Mn5P2Te2 [P-3m1]
functional: HSE06
net moment: 0.00 μB/atom

Cs1 O2 Sc1 [Cmce, No. 64]
functional: r2SCAN
net moment: 0.00 μB/atom

B4 Mn2 Nb1 [Immm, No. 71]
functional: r2SCAN
net moment: 0.67 μB/atom

Ba2 Cu2 Se5 Th1 [C2/m, No. 12]
functional: rev-vdW-DF2
net moment: 0.00 μB/atom